Simulation summary

Calculations on a neutral C interstitial in NbTi5Si6 [Immm] (24-atom cell) with HSEsol yield an electronic DOS in a window of about ±0.4 eV centered on the Fermi energy of 0.416 states/eV per atom.
Calculations on Ni on the Si site (NiSi) in ThSiSe [I4/mmm] (1 in 10) with GAM (remark: doubtful) yield an electronic DOS in a window of about ±0.4 eV centered on the Fermi energy of 0.326 states/eV per atom.
Calculations on Ge on the As site (GeAs) (3-fold site) in Ga2B3N3As2 [Cm] (16.7% Ge) with hybrid DFT (HSE06) yield an electronic DOS in a window of about ±0.4 eV centered on the Fermi energy of 0.054 states/eV per atom.
With DFT (r2SCAN), we obtain for Nb on the Ti site (NbTi) in HfTi2B4 [Immm] (1 in 10) an electronic DOS in a window of about ±0.4 eV centered on the Fermi energy of 0.296 states/eV per atom.
Calculations on Sr2IrNiGa4 [Pm] with DFT (r2SCAN) yield an electronic DOS in a window of about ±0.4 eV centered on the Fermi energy of 0.451 states/eV per atom.
With HISS, we obtain for Zn on the Co site (ZnCo) in CoPtNi2Al2 [P4mm] (1 in 4) an electronic DOS in a window of about ±0.4 eV centered on the Fermi energy of 0.283 states/eV per atom, a spin polarization near the Fermi level of 0.33 %, a total spin moment m_s of the cell of 5.707 μ_B and a maximum site-projected spin moment of 1.935 μ_B.
With hybrid DFT (HSE06), we obtain for a neutral Ti vacancy defect (VTi) (next to 4 C and 2 O) in Ti8C5O3 [R-3m] (32-atom cell) an electronic DOS in a window of about ±0.4 eV centered on the Fermi energy of 0.234 states/eV per atom.
Calculations on S on the N site (SN) (next to 3 Ta and 3 Ti) in Ti3TaAl2N2 [P3m1] (1 in 8) with AM05 yield an electronic DOS in a window of about ±0.4 eV centered on the Fermi energy of 0.472 states/eV per atom.
Calculations on Bi on the Ge site (BiGe) (next to 2 Ge, 3 Si and 5 W) in ordered W0.8Mo0.2GeSi [P1] (1 in 10) with DFT (r2SCAN) yield an electronic DOS in a window of about ±0.4 eV centered on the Fermi energy of 0.171 states/eV per atom.
With DFT (PBEsol), we obtain for Ti7VSi8 [Pmmm] an electronic DOS in a window of about ±0.4 eV centered on the Fermi energy of 0.625 states/eV per atom.
Calculations on Pd2Ag7 [P-62m] with DFT (PBEsol) yield an electronic DOS in a window of about ±0.4 eV centered on the Fermi energy of 0.313 states/eV per atom.
Calculations on Nb2V3Fe [R-3m] with MS-B86bl yield an electronic DOS in a window of about ±0.4 eV centered on the Fermi energy of 0.999 states/eV per atom.